Simulation summary

At the r2SCAN level, ScMn3S4 (space group #221) (remark: not the ground state) shows a formation energy per atom of -1.33 eV atom⁻¹. According to PBEsol, Ca substituting for Y in Mg2YAu (space group F-43m) (1 in 8) has an electronic DOS in a window of about ±0.4 eV centered on the Fermi energy of 0.533 states/eV per atom. At the r2SCAN level, a (11-20)-oriented InGaP2 surface (space group #166) (d_slab = 6.0 Å) shows an ionization energy of 4.93 eV. According to PBEsol, a Na_Mg center (5-fold site) in Mg3BN3 (space group #123) (sublattice concentration 1/24) has a maximum site-projected spin moment of 0.163 Bohr magnetons. According to r2SCAN, an Al_Fe center in pyrite-type FeF2 (sublattice concentration 1/16) has a ΔE_sub of -6.22 eV. According to PBEsol, a (110)-oriented Sc5Ag4Al surface (space group #123) (d_slab = 9.6 Å) has an electron work function of 3.71 eV. According to r2SCAN, a neutral In interstitial in In5Ga2P3Sb4 (space group Cm) (42-atom cell) (remark: doubtful) has a total magnetic moment per cell of 0.000 Bohr magnetons and a maximum site-projected spin moment of 0.000 Bohr magnetons. According to PBEsol, Hf2CrRh (space group #123) has a theoretical VBM–CBM gap of 0.00 eV. At the r2SCAN level, Au3Ag2CuIn2 (space group #8) shows a formation energy per atom of 0.03 eV atom⁻¹. At the PBEsol level, Ni2AuZn (space group #123) shows a lattice parameter a of 3.753 Å and a unit cell dimension c of 3.591 Å. At the HSE12 level, BaPdGa (space group #198) shows an electronic DOS in a window of about ±0.4 eV centered on the Fermi energy of 0.529 states/eV per atom. At the HSE06 level, a V_S^{0} center (6-fold site) in La6YS8 (space group #139) (30-atom supercell, elemental reference states) (remark: doubtful: it includes the strain energy of another functional's geometry) shows a ΔEf of 4.87 eV. According to r2SCAN, a (001)-oriented ZrTa2C3 surface (space group #139) (d_slab = 6.8 Å) has an average distance from each atom to its closest neighbor of 2.200 Å, a z_max − z_min of the slab's atomic positions of 4.697 Å and a minimum interatomic distance of 2.120 Å. According to PBEsol, V4Rh (space group #12) (remark: without LO-TO splitting) has a maximum zone-center phonon frequency (no LO-TO splitting) of 301 cm^-1. At the LDA level, a 2D sheet of InGa3Se4 (remark: doubtful) shows an ionization energy of 5.84 eV. At the HISS level, a Na_Sr center in SrIrGe2 (space group #15) (sublattice concentration 1/8) shows an electronic DOS in a window of about ±0.4 eV centered on the Fermi energy of 0.354 states/eV per atom. According to r2SCAN, a (11-20)-oriented slab of NiSnBi (film thickness ~8 Å, plane indexed on the ordered lattice, Sb replacing the outermost Sn atoms) has a theoretical VBM–CBM gap of 0.00 eV. At the PBEsol+SOC level, LaCe3Ni4Bi4 (space group #215) shows an electronic DOS in a window of about ±0.4 eV centered on the Fermi energy of 1.876 states/eV per atom, a maximum site-projected spin moment of 0.670 Bohr magnetons, a highest atom-resolved orbital moment mL in absolute value of 0.641 Bohr magnetons and a mixing energy relative to LaNiBi and CeNiBi in the F-43m structure of 4.621 meV per atom. At the r2SCAN level, Ba2SrMg3O6 (space group #5) shows a θD from the mean sound velocity of 403.9 K. According to r²SCAN+rVV10+SOC, a (001)-oriented YAgSe2 surface (space group #19) (d_slab = 6.8 Å) has a theoretical lowest direct bandgap of 2.727 eV. According to PET-OMAD-S (machine-learned potential), Cu4GaTe5 (space group #160) has a B0 of 57 GPa. According to mBEEF, a Ge_Sn center (next to 3 S and 3 Te) in Sn2S3Te (space group #156) (sublattice concentration 1/8) (remark: doubtful: it includes the strain energy of another functional's geometry) has a ΔE_sub of 0.56 eV. According to rVV10, Li4MgZnCd2As4 (space group #121) (remark: doubtful: it includes the strain energy of another functional's geometry) has a mixing energy relative to Li2MgCdAs2 and Li2ZnCdAs2 in the P-4m2 structure of 1.485 meV per atom. According to HSE06, the (11-20) surface of MgCd2S2Te (space group P3m1) (4.2 Å film) has a CBM depth below vacuum of 3.17 eV.